DFT results

| Formula | Symmetry | Functional | Formation energy per atom [eV/atom] |
|---|---|---|---|
| Pt2CoAl2 | I4/mmm | HSE06 hybrid DFT | -0.83 |